{"compound": "α-cristobalite SiO2(101) with 4.9 single silanols per nm²", "system": "C atom (in C2H6NSi; bonded to 3 H and N) of the adsorbed product of the step O-SiH(NMe2)2* → O-SiH(NMeCH2)* + HNMe2 (earlier: SiH(NMe2)3 binds at O-H and loses NMe2 as HNMe2), coverage 0.61 per nm²", "method": "HSE06 ΔSCF on r2SCAN+rVV10 geometries", "remark": "not checked against measurements; the product may have lower forms", "core-level C 1s binding-energy shift (relative to C bonded to 3 H and N in gaseous SiH(NMe2)3) [eV]": 0.27}